crystal  case  functional  remark  log10 of the forward rate constant from the adsorbed state (s⁻¹) at 250 °C
amorphous HfO2 with 6.7 OH per nm²  reaction O-H* + Hf(NMe2)4 → O-Hf(NMe2)3* + HNMe2 (Hf(NMe2)4 = tetrakis(dimethylamido)hafnium) at a full inhibitor layer of butyltrihydroxysilane (bound by Si(nBu)(OH)3 + OH* → SiC4H11O3* + H2O; 4.2 per nm²), less one molecule per cell,, 1.19 nm² cell, gas at 10 Pa  transition-state theory on rev-vdW-DF2//r2SCAN+rVV10  not checked against measurements; one patch of a glass that a learned potential made; the inhibitors move aside, over an unknown barrier; the reference layer relaxed to a lower form; with estimated vibrations  -21.3